DFT results

C14 Laves phase NbFe2 | DFT-PBEsol | density of states N(E) averaged over approximately E_F ± 0.4 eV 1.399 states/eV per atom | spin polarisation near the Fermi level -5.33 % | maximum local spin moment 1.319 μB
Mn2SbPO6 [Cmcm, No. 63] | PBE+U | E_form -2.3 eV per atom
TiGe [F-43m] | HSEsol | theoretical E_g^dir 0.710 eV
Y2NiTiO6 [P4/mmm, No. 123] | MACE-MPA-0 (machine-learned potential) (remark: not the ground state) | lowest zone-center optical phonon frequency (negative if imaginary) -149.6 cm-1
SiCN2H5BrCl2 [Pmm2], at 0.5 GPa | DFT (LDA) | m_h* (harmonic average over directions) 0.203 m0
HfZrTi2O8 [Cmm2, No. 35], -1% uniaxial deformation along [100] | PET-MAD-S 1.6 (machine-learned potential) (remark: without LO-TO splitting) | top zone-centre optical mode 807 cm-1
W2CSi [R-3m], at 4.5 GPa | DFT-r2SCAN | atomic volume 12 Å³ per atom
SnGe4Te5 [Cm], +1.2% biaxial strain in the (001) plane | DFT-PBE | strain energy per atom 1.922 meV atom⁻¹ | mean biaxial stress (tension positive) 0.902 GPa